* GaIn3O6 [#146], neutral In vacancy (site 1 of 3), 40-atom cell: PBEsol average nearest-neighbor outward relaxation at the defect site 0.150 Å, largest displacement of a host atom 0.194 Å